DFT results

Formula	Symmetry	Case	Method	Result
CaCoPdGe₂	I4̄m2, #119	-	PET-OMat-S (machine-learned potential)	lowest optical phonon at the zone centre (negative if imaginary) 102.6 cm⁻¹
ScPd₅In₄	P4/mmm, #123	V_Pd⁰ center (site 1 of 3), cell size N_atoms = 40	r2SCAN	density of states within about 0.4 eV of the Fermi level 0.370 states/eV per atom